DFT results

We ran r2SCAN+rVV10 on LiAg2AuBr6 in P1 and found that its n(Ag 4d) per atom summed over filled states is 9.9, its normalized first moment of the occupied Ag 4d projected density of states about the VBM is -2.55 eV, its n(Au 5d) per atom summed over filled states is 9.3, its normalized first moment of the occupied Au 5d projected density of states about the VBM is -4.40 eV, its n(Br 4p) per atom summed over filled states is 5.4 and its normalized first moment of the occupied Br 4p projected density of states about the VBM is -2.65 eV. We ran r2SCAN+rVV10 on C15H10F3N5O2 in P-1 and found that its n(N 2p) per atom summed over filled states is 3.2, its normalized first moment of the occupied N 2p projected density of states about the VBM is -5.45 eV, its n(F 2p) per atom summed over filled states is 5.1 and its normalized first moment of the occupied F 2p projected density of states about the VBM is -6.32 eV. We ran r2SCAN on GaZnGd in P63/mmc and found that its n(Ga 4s) per atom summed over filled states is 1.3, its Ga 4s-band center vs. EF (occupied states) is -6.53 eV, its n(Ga 4p) per atom summed over filled states is 2.8 and its Ga 4p-band center vs. EF (occupied states) is -2.06 eV. We ran r2SCAN on Mo2Y2Ge2C in C2/m and found that its n(Y 4d) per atom summed over filled states is 2.0, its n(Mo 4d) per atom summed over filled states is 5.2, its Mo 4d-band center vs. EF (occupied states) is -2.69 eV, its n(Ge 4s) per atom summed over filled states is 1.3, its Ge 4s-band center vs. EF (occupied states) is -9.27 eV and its n(Ge 4p) per atom summed over filled states is 2.9. When AlGaAu6Ba2 in C2/m is calculated with r2SCAN, the n(Ga 4p) per atom summed over filled states is 2.8, the Ga 4p-band center vs. EF (occupied states) is -3.33 eV, the n(Al 3p) per atom summed over filled states is 2.8 and the Al 3p-band center vs. EF (occupied states) is -3.39 eV. When C12H12Br2CuN2O3 in P-1 is calculated with r2SCAN+rVV10, the n(C 2p) per atom summed over filled states is 2.5, the normalized first moment of the occupied C 2p projected density of states about the VBM is -5.79 eV, the n(O 2p) per atom summed over filled states is 4.9, the normalized first moment of the occupied O 2p projected density of states about the VBM is -3.40 eV, the n(Br 4p) per atom summed over filled states is 4.9 and the normalized first moment of the occupied Br 4p projected density of states about the VBM is -3.31 eV. When BiNaTe2 in R-3m is calculated with r2SCAN+rVV10, the n(Bi 6s) per atom summed over filled states is 2.0, the normalized first moment of the occupied Bi 6s projected density of states about the VBM is -10.30 eV, the n(Bi 6p) per atom summed over filled states is 2.5, the n(Te 5s) per atom summed over filled states is 1.8, the normalized first moment of the occupied Te 5s projected density of states about the VBM is -10.13 eV and the n(Te 5p) per atom summed over filled states is 4.7. When EuTl2LiCl6 in P21/c is calculated with r2SCAN+rVV10, the n(Cl 3p) per atom summed over filled states is 5.4 and the normalized first moment of the occupied Cl 3p projected density of states about the VBM is -1.66 eV. We ran r2SCAN on Ti4MnRu5 in P4/mmm and found that its n(Ti 3d) per atom summed over filled states is 2.8, its Ti 3d-band center vs. EF (occupied states) is -2.55 eV, its n(Mn 3d) per atom summed over filled states is 5.5, its Mn 3d-band center vs. EF (occupied states) is -2.78 eV, its n(Ru 4d) per atom summed over filled states is 7.4 and its Ru 4d-band center vs. EF (occupied states) is -2.70 eV. When V2CuTe4 in Fd-3m is calculated with r2SCAN+rVV10, the n(Cu 3d) per atom summed over filled states is 9.8, the Cu 3d-band center vs. EF (occupied states) is -2.61 eV, the n(V 3d) per atom summed over filled states is 3.8, the V 3d-band center vs. EF (occupied states) is -1.36 eV, the n(Te 5s) per atom summed over filled states is 1.8 and the Te 5s-band center vs. EF (occupied states) is -11.14 eV. We ran r2SCAN on Pt12CaB6 in R-3m and found that its n(Pt 5d) per atom summed over filled states is 8.9, its Pt 5d-band center vs. EF (occupied states) is -3.98 eV, its n(B 2p) per atom summed over filled states is 2.5 and its B 2p-band center vs. EF (occupied states) is -5.36 eV. We ran r2SCAN+rVV10 on MgHg2CdTe4 in I-42m and found that its n(Te 5p) per atom summed over filled states is 5.0 and its normalized first moment of the occupied Te 5p projected density of states about the VBM is -2.05 eV. When AmCu2Ba2TlO7 in Pmm2 is calculated with r2SCAN+U, the n(Tl 6s) per atom summed over filled states is 0.9, the Tl 6s-band center vs. EF (occupied states) is -6.29 eV, the n(Tl 6p) per atom summed over filled states is 0.8, the Tl 6p-band center vs. EF (occupied states) is -3.37 eV, the n(Ba 5p) per atom summed over filled states is 5.9 and the Ba 5p-band center vs. EF (occupied states) is -11.93 eV. When SnBi2SrO6 in R3 is calculated with r2SCAN, the n(Sn 5p) per atom summed over filled states is 0.9, the normalized first moment of the occupied Sn 5p projected density of states about the VBM is -3.78 eV, the n(O 2p) per atom summed over filled states is 5.1 and the normalized first moment of the occupied O 2p projected density of states about the VBM is -2.28 eV. When ScGeMoO6 in P42nm is calculated with r2SCAN+U, the n(Mo 4d) per atom summed over filled states is 3.5, the normalized first moment of the occupied Mo 4d projected density of states about the VBM is -4.05 eV, the n(O 2p) per atom summed over filled states is 4.9 and the normalized first moment of the occupied O 2p projected density of states about the VBM is -3.12 eV. When HfZrAg6 in Pmm2 is calculated with r2SCAN, the n(Hf 5d) per atom summed over filled states is 3.2, the Hf 5d-band center vs. EF (occupied states) is -2.40 eV, the n(Zr 4d) per atom summed over filled states is 3.2, the Zr 4d-band center vs. EF (occupied states) is -2.20 eV, the n(Ag 4d) per atom summed over filled states is 9.7 and the Ag 4d-band center vs. EF (occupied states) is -5.31 eV. When Ba3Co2RuO9 in Cm is calculated with r2SCAN+U, the n(O 2p) per atom summed over filled states is 5.1 and the normalized first moment of the occupied O 2p projected density of states about the VBM is -2.81 eV. When Al6Ga12V in R-3 is calculated with r2SCAN, the n(V 3d) per atom summed over filled states is 4.2, the V 3d-band center vs. EF (occupied states) is -1.65 eV, the n(Ga 4s) per atom summed over filled states is 1.1, the Ga 4s-band center vs. EF (occupied states) is -6.07 eV, the n(Ga 4p) per atom summed over filled states is 2.0 and the Ga 4p-band center vs. EF (occupied states) is -3.95 eV. We ran r2SCAN on Ca2Pt3AgGe4 in P-4m2 and found that its n(Ge 4p) per atom summed over filled states is 3.1 and its Ge 4p-band center vs. EF (occupied states) is -3.62 eV. When L21 InMnPd2 is calculated with r2SCAN, the n(Pd 4d) per atom summed over filled states is 9.4, the Pd 4d-band center vs. EF (occupied states) is -3.31 eV, the n(Mn 3d) per atom summed over filled states is 5.4, the Mn 3d-band center vs. EF (occupied states) is -3.40 eV, the n(In 5s) per atom summed over filled states is 1.2 and the In 5s-band center vs. EF (occupied states) is -6.47 eV. We ran r2SCAN on AlCr8Nb2Hf in R3m and found that its n(Al 3p) per atom summed over filled states is 2.3 and its Al 3p-band center vs. EF (occupied states) is -3.07 eV. We ran r2SCAN on Al8Fe4Ce in I4/mmm and found that its n(Al 3p) per atom summed over filled states is 2.2 and its Al 3p-band center vs. EF (occupied states) is -3.65 eV. We ran r2SCAN on In3Ce in Pm-3m and found that its n(In 5p) per atom summed over filled states is 1.8 and its In 5p-band center vs. EF (occupied states) is -2.58 eV. When AlRh4Hf3 in P4/mmm is calculated with r2SCAN, the n(Hf 5d) per atom summed over filled states is 2.8, the Hf 5d-band center vs. EF (occupied states) is -3.54 eV, the n(Rh 4d) per atom summed over filled states is 8.3, the Rh 4d-band center vs. EF (occupied states) is -3.44 eV, the n(Al 3p) per atom summed over filled states is 2.3 and the Al 3p-band center vs. EF (occupied states) is -3.78 eV. We ran r2SCAN on filled skutterudite Os4NdAs12 and found that its n(As 4p) per atom summed over filled states is 3.3 and its As 4p-band center vs. EF (occupied states) is -3.28 eV. We ran r2SCAN on AlZnMg2 in Pmmm and found that its n(Zn 3d) per atom summed over filled states is 10, its Zn 3d-band center vs. EF (occupied states) is -7.56 eV, its n(Al 3p) per atom summed over filled states is 3.2 and its Al 3p-band center vs. EF (occupied states) is -3.08 eV. We ran r2SCAN on Sn4Ir2Ba in Pnma and found that its n(Ba 5p) per atom summed over filled states is 5.9, its Ba 5p-band center vs. EF (occupied states) is -13.32 eV, its n(Ir 5d) per atom summed over filled states is 8.2, its Ir 5d-band center vs. EF (occupied states) is -2.45 eV, its n(Sn 5s) per atom summed over filled states is 1.5 and its Sn 5s-band center vs. EF (occupied states) is -7.32 eV. We ran r2SCAN on YMgCu in P-62m and found that its n(Y 4d) per atom summed over filled states is 2.4, its Y 4d-band center vs. EF (occupied states) is -1.63 eV, its n(Cu 3d) per atom summed over filled states is 9.7 and its Cu 3d-band center vs. EF (occupied states) is -3.17 eV. We ran r2SCAN on Ga6Pt4Sr in P-6m2 and found that its n(Pt 5d) per atom summed over filled states is 9.0, its Pt 5d-band center vs. EF (occupied states) is -3.80 eV, its n(Ga 4s) per atom summed over filled states is 1.2, its Ga 4s-band center vs. EF (occupied states) is -6.68 eV, its n(Ga 4p) per atom summed over filled states is 2.1 and its Ga 4p-band center vs. EF (occupied states) is -4.01 eV. When GaTa5 in Cmmm is calculated with r2SCAN, the n(Ta 5d) per atom summed over filled states is 4.0, the Ta 5d-band center vs. EF (occupied states) is -1.85 eV, the n(Ga 4s) per atom summed over filled states is 1.1, the Ga 4s-band center vs. EF (occupied states) is -7.22 eV, the n(Ga 4p) per atom summed over filled states is 2.5 and the Ga 4p-band center vs. EF (occupied states) is -2.94 eV. We ran r2SCAN on CsV2OS2 in P4/mmm and found that its n(S 3p) per atom summed over filled states is 4.9 and its S 3p-band center vs. EF (occupied states) is -3.74 eV. We ran r2SCAN on Ga2FeHf6 in P-62m and found that its n(Ga 4p) per atom summed over filled states is 2.5 and its Ga 4p-band center vs. EF (occupied states) is -2.32 eV.